formula; symmetry; method; remark; E − E(C2221 ordering) [meV per atom]
In₃PAs₂; C222, No. 21; PBEsol+D3(BJ); doubtful: it includes the strain energy of another functional's geometry; 1.242